Simulation summary

rev-vdW-DF2 run on tungsten molybdenum telluride (WMoTe4) (P-6m2, No. 187) finished: volumetric mass density = 8.606 g cm⁻³, average nearest-neighbour interatomic distance = 2.734 Å
HSE06@PBE run on KBr (Pm-3m), at 4 GPa finished: theoretical electronic band gap = 5.88 eV [measured: KBr (NaCl structure, Fm-3m) at ambient pressure: band gap 7.5 eV (approximate value)]
MS2 run on TaPtS2Se2 (P-3m1), +1% biaxial strain in the (0001) plane finished: density of states N(E) averaged over approximately E_F ± 0.2 eV = 0.329 states/eV per atom
PET-OMAD-S (machine-learned potential) run on C3Ge (P-4m2, No. 115) finished: V/N = 8.5 A^3/atom
r2SCAN run on HfTaCN (P3m1) finished: density of states N(E) averaged over approximately E_F ± 0.2 eV = 0.182 states/eV per atom, average electron speed at the Fermi level = 4.909 10⁵ m/s
LDA run on ZrW2TiSi4 (Pmm2), +1% biaxial strain in the (100) plane finished: V/N = 15.3 A^3/atom
revPBE run on Ag3In3Bi2 (Pm), +2% biaxial strain in the (001) plane finished: theoretical electronic band gap = 0.00 eV
revPBE+D3(BJ) run on Mg7ZnO8 (P2/m), -1.5% biaxial strain in the (010) plane finished: theoretical electronic band gap = 3.81 eV